With r²SCAN, we obtain for a neutral Sc vacancy defect (next to 2 O, 1 P and 3 S) in Sc6P2S3O [No. 2] (36 atoms/cell) an average outward movement of the atoms coordinating the defect site of 0.118 Å and a maximum host-atom displacement of 0.399 Å.